rev-vdW-DF2 predicts that the band of the bend of OH bonded to Si (mixed with the Si-O stretch of OH bonded to Si; motion of the slab's own bonds; one mode per cell) at the reacting site after the step O-HfBr3* + H → O-HfBr2* + HBr (earlier: HfBr4 binds at O-H and loses Br as HBr) on hydroxylated (101) face of α-cristobalite SiO2 with 4.9 OH nm⁻² present as single silanols (cell covering 1.6 square nanometres) (remark: not checked against measurements; the product may have lower forms) has an infrared intensity per cell for polarization perpendicular to the surface of 0.0 km/mol.